At the DFT (r2SCAN) level, an H atom (neighbours Zn at 1.65 Å (which has 3 O), Ga at 1.70 Å (4 O); nearest O at 2.43 and 2.44 Å) at an O vacancy holding one H (charge 0; as H on metal; the missing O was bonded to 1 In, 1 Ga and 1 Zn; nearest metals Zn at 1.4 Å, Ga at 2.0 Å, In at 3.0 Å, In at 3.2 Å and Ga at 3.3 Å) in amorphous InGaZnO₄ quenched at 270 K/ps (remark: not checked against measurements; a learned potential made the glass; it may ionize in a larger cell; this form is never the stable one in HSE06) shows a ¹H Fermi contact hyperfine coupling of 14.5 MHz, a principal hyperfine parameter Aii of ¹H (smallest in magnitude) of 13.3 MHz, a ¹H hyperfine coupling tensor principal component (intermediate in magnitude) of 14.0 MHz and a ¹H HFCC (largest-magnitude principal component) of 16.3 MHz.